Computed values

Calculations on the wet-etch step hydrolysing the Ge-H bond of Ge(SiH₃)₃-H (SiGe cluster model) with acid H₃O⁺ in water (with 3 extra water molecules treated explicitly, 1 mol L⁻¹ etchant, direct pathway involving no adduct) with ωB97M-V/SMD//B3LYP-D4 (remark: this method missed its lab check) yield a Gibbs energy of the reactant complex relative to the separated reactants (25 °C) of 34.8 kJ/mol, a Gibbs energy of the transition state relative to the separated reactants (Ge-O forms, Ge-H breaks and H transfer, 25 °C) of 151.1 kJ/mol and a Gibbs energy of the product complex relative to the separated reactants (25 °C) of 43.8 kJ/mol.
With LC-ωPBE-D3(BJ)/SMD//B3LYP-D4, we obtain for the aqueous cleavage of the Si-O bond of Si(OH)3-OB(OH)2 (a cluster model of borosilicate glass) by HO2⁻ (keeping its O-O bond) (with 3 extra explicit water molecules and 1 M etchant, via an associative route) (remark: this method missed its lab check) a Gibbs energy of the reactant complex relative to the separated reactants (25 °C) of -18.7 kJ/mol, a Gibbs energy of the first transition state relative to the separated reactants (Si-O forms, 25 °C) of 18.0 kJ/mol, a Gibbs energy of the intermediate relative to the separated reactants (adduct, 25 °C) of -0.9 kJ/mol, a Gibbs energy of the second transition state relative to the separated reactants (Si-O breaks and H transfer, 25 °C) of 38.7 kJ/mol and a Gibbs energy of the product complex relative to the separated reactants (25 °C) of 4.8 kJ/mol.
With ωB97M-V/C-PCM//B3LYP-D4, we obtain for Si–H bond cleavage by water, assisted by aqueous H₃PO₄, in Si(SiH₃)₂(OH)-H (a cluster model of Si) (with 3 extra explicit water molecules and 1 M etchant, via an associative route) (remark: this method missed its lab check) a Gibbs energy of the reactant complex relative to the separated reactants (25 °C) of 16.6 kJ/mol, a Gibbs energy of the first transition state relative to the separated reactants (Si-O forms and 2 H transfers, 25 °C) of 105.2 kJ/mol, a Gibbs energy of the first intermediate relative to the separated reactants (adduct, 25 °C) of 93.8 kJ/mol, a Gibbs energy of the second intermediate relative to the separated reactants (adduct, 25 °C) of 110.1 kJ/mol, a Gibbs energy of the third transition state relative to the separated reactants (Si-H breaks and H transfer, 25 °C) of 113.4 kJ/mol and a Gibbs energy of the product complex relative to the separated reactants (25 °C) of -57.8 kJ/mol.